First-principles data

PBE gives the (001) surface of IrO2 [Pa-3] (4.9 Å film) a density of states within about 0.2 eV of the Fermi level of 0.795 states/eV per atom.
PET-MAD-S 1.6+D3(BJ) (machine-learned potential) gives a 2D sheet of BiSbSeTe2 [No. 12] (2 layers) a cleavage energy of 0.35 J/m2.
PBE predicts that neutral V_{Mn} in MnZnTe2 [No. 115] (32-atom cell) has a net spin moment of the cell of 3 μB and a largest spin moment on one atom of 4.635 μB.
PBEsol gives L12 Fe3Ni [Pm-3m] a lattice constant a of 3.516 Å, a density of 8.641 g/cm³, a mean distance to the nearest neighbour of 2.486 Å and a shortest distance between two atoms of 2.486 Å.